According to DFT-PBEsol, Ti at the Σ9 (111)/(-1-15)[1-10] asymmetric tilt grain boundary in fcc Cu (one solute atom per 1.00 nm²) (remark: only its sign in r2SCAN was checked against measurements) has a Rice-Wang change in the work of separation per solute atom (negative if embrittling) (solute left where the cleavage finds it) of 0.59 eV.